DFT results

According to DFT (r2SCAN), Eu₇Cl₂F₁₂ (space group P-6, no. 174) has a mean phonon frequency (Eu) of 107 cm-1, a mean phonon frequency (Cl) of 158 cm-1 and a mean phonon frequency (F) of 247 cm-1.

At the DFT (r2SCAN) level, BaRu6O12 (space group P4/n) shows a mean phonon frequency of 376 cm-1, a Debye temperature of the mean phonon frequency of 721 K, a widest phonon gap of 92 cm-1, a zero point energy of 69.9 meV/atom and an isochoric specific heat at 298 K of 0.378 J/(g K).

According to DFT (r2SCAN), ullmannite-type IrSbSe has a mean phonon frequency (Ir) of 146 cm-1, a mean phonon frequency (Sb) of 173 cm-1 and a mean phonon frequency (Se) of 195 cm-1.

At the DFT (r2SCAN) level, K2Li14Zr3O14 (space group Immm) shows a mean phonon frequency (K) of 101 cm-1, a mean phonon frequency (Li) of 457 cm-1, a mean phonon frequency (Zr) of 229 cm-1 and a mean phonon frequency (O) of 401 cm-1.

According to r²SCAN+rVV10, MnNiTeS (space group R3m, no. 160) has a mean phonon frequency (Ni) of 196 cm-1, a mean phonon frequency (Mn) of 157 cm-1, a mean phonon frequency (Te) of 114 cm-1 and a mean phonon frequency (S) of 233 cm-1.

At the r²SCAN+U level, Sr₆YFeB₆O₁₈ (space group R-3, no. 148) shows a mean phonon frequency (Sr) of 136 cm-1, a mean phonon frequency (Y) of 185 cm-1, a mean phonon frequency (Fe) of 255 cm-1, a mean phonon frequency (B) of 898 cm-1 and a mean phonon frequency (O) of 466 cm-1.

At the r²SCAN+rVV10 level, ordered Ba₀.₈Sr₀.₂Te (space group R-3m, no. 166) shows a mean phonon frequency (Ba) of 83 cm-1, a mean phonon frequency (Sr) of 100 cm-1 and a mean phonon frequency (Te) of 84 cm-1.

According to r²SCAN+U, HfMnBa₂O₆ (space group Fm-3m, no. 225) has a mean phonon frequency (Ba) of 123 cm-1, a mean phonon frequency (Mn) of 322 cm-1, a mean phonon frequency (Hf) of 160 cm-1 and a mean phonon frequency (O) of 400 cm-1.

At the DFT (r2SCAN) level, BiLaO₃ (space group R-3, no. 148) shows a mean phonon frequency (La) of 133 cm-1, a mean phonon frequency (Bi) of 105 cm-1 and a mean phonon frequency (O) of 326 cm-1.

According to DFT (r2SCAN), NaC2O3N2H3 (space group P21/m) has a mean phonon frequency (Na) of 179 cm-1, a mean phonon frequency (C) of 852 cm-1, a mean phonon frequency (O) of 450 cm-1, a mean phonon frequency (N) of 773 cm-1 and a mean phonon frequency (H) of 1700 cm-1.

At the DFT (r2SCAN) level, NaBS₂O₈ (space group P2/c, no. 13) shows a mean phonon frequency (Na) of 158 cm-1, a mean phonon frequency (B) of 826 cm-1, a mean phonon frequency (S) of 693 cm-1 and a mean phonon frequency (O) of 548 cm-1.

According to DFT (r2SCAN), AgSiBO4 (space group I-4) has a mean phonon frequency (Ag) of 98 cm-1, a mean phonon frequency (Si) of 590 cm-1, a mean phonon frequency (B) of 801 cm-1 and a mean phonon frequency (O) of 541 cm-1.

According to r²SCAN+rVV10, AgLaSrSe₃ (space group Pnma, no. 62) has a mean phonon frequency (Ag) of 91 cm-1, a mean phonon frequency (Sr) of 96 cm-1, a mean phonon frequency (La) of 109 cm-1 and a mean phonon frequency (Se) of 131 cm-1.

At the DFT (r2SCAN) level, beta-cobalt aluminide shows a mean phonon frequency (Co) of 232 cm-1 and a mean phonon frequency (Al) of 334 cm-1.

At the DFT (r2SCAN) level, RuRhSr₂O₆ (space group R-3, no. 148) shows a mean phonon frequency (Sr) of 136 cm-1, a mean phonon frequency (Rh) of 232 cm-1, a mean phonon frequency (Ru) of 252 cm-1 and a mean phonon frequency (O) of 390 cm-1.

At the r²SCAN+rVV10 level, indium monosulfide (space group C2/m, no. 12) shows a mean phonon frequency (In) of 112 cm-1 and a mean phonon frequency (S) of 237 cm-1.

At the DFT (r2SCAN) level, Mg₂Na₃P₅O₁₆ (space group P2/c, no. 13) shows a mean phonon frequency (Na) of 174 cm-1, a mean phonon frequency (Mg) of 313 cm-1, a mean phonon frequency (P) of 645 cm-1 and a mean phonon frequency (O) of 526 cm-1.

At the DFT (r2SCAN) level, boron phosphide (space group R-3m, no. 166) shows a mean phonon frequency (B) of 672 cm-1 and a mean phonon frequency (P) of 410 cm-1.

According to DFT (r2SCAN), pyrite-type palladium pernitride (space group Pa-3, no. 205) has a mean phonon frequency of 421 cm-1, a Debye temperature of the mean phonon frequency of 807 K, a widest phonon gap of 869 cm-1, a zero point energy of 78.3 meV/atom and an isochoric specific heat at 298 K of 0.414 J/(g K).

According to r²SCAN+U, LaMnO4 (space group P21/c) has a mean phonon frequency (La) of 121 cm-1, a mean phonon frequency (Mn) of 367 cm-1 and a mean phonon frequency (O) of 409 cm-1.

According to r²SCAN+rVV10, CdAgRb₂Br₅ (space group Cmc2₁, no. 36) has a mean phonon frequency (Rb) of 75 cm-1, a mean phonon frequency (Ag) of 68 cm-1, a mean phonon frequency (Cd) of 87 cm-1 and a mean phonon frequency (Br) of 95 cm-1.

According to r²SCAN+rVV10, InSe (space group Pmmn) has a mean phonon frequency (In) of 96 cm-1 and a mean phonon frequency (Se) of 133 cm-1.

At the r²SCAN+rVV10 level, SnO2Se2Cl8 (space group C2/c) shows a mean phonon frequency (Sn) of 162 cm-1, a mean phonon frequency (O) of 439 cm-1, a mean phonon frequency (Se) of 205 cm-1 and a mean phonon frequency (Cl) of 165 cm-1.

According to DFT (r2SCAN), scandium trifluoride (space group P6/mmm, no. 191) has a mean phonon frequency (Sc) of 313 cm-1 and a mean phonon frequency (F) of 270 cm-1.

At the DFT (r2SCAN) level, MgHfWO6 (space group P42nm) shows a mean phonon frequency (Mg) of 306 cm-1, a mean phonon frequency (Hf) of 147 cm-1, a mean phonon frequency (W) of 191 cm-1 and a mean phonon frequency (O) of 462 cm-1.

At the DFT (r2SCAN) level, Zr2SnC MAX phase (space group P63/mmc) shows a mean phonon frequency (Zr) of 193 cm-1, a mean phonon frequency (Sn) of 111 cm-1 and a mean phonon frequency (C) of 525 cm-1.

At the DFT (r2SCAN) level, double perovskite IrCaBa₂O₆ shows a mean phonon frequency (Ba) of 89 cm-1, a mean phonon frequency (Ca) of 267 cm-1, a mean phonon frequency (Ir) of 204 cm-1 and a mean phonon frequency (O) of 386 cm-1.

According to r²SCAN+rVV10, HgLi₂Br₄ (space group I-4, no. 82) has a mean phonon frequency (Li) of 310 cm-1, a mean phonon frequency (Hg) of 59 cm-1 and a mean phonon frequency (Br) of 94 cm-1.

At the r²SCAN+rVV10 level, TlBa₃Br (space group P2₁/m, no. 11) shows a mean phonon frequency (Ba) of 65 cm-1, a mean phonon frequency (Tl) of 53 cm-1 and a mean phonon frequency (Br) of 80 cm-1.

According to DFT (r2SCAN), BaAu2F8 (space group I-4) has a mean phonon frequency (Ba) of 92 cm-1, a mean phonon frequency (Au) of 140 cm-1 and a mean phonon frequency (F) of 301 cm-1.

At the r²SCAN+U level, Cu2NiO3 (space group Pmmn) shows a mean phonon frequency (Cu) of 208 cm-1, a mean phonon frequency (Ni) of 220 cm-1 and a mean phonon frequency (O) of 413 cm-1.

At the DFT (r2SCAN) level, boron suboxide (space group Cmcm, no. 63) shows a mean phonon frequency (B) of 770 cm-1 and a mean phonon frequency (O) of 626 cm-1.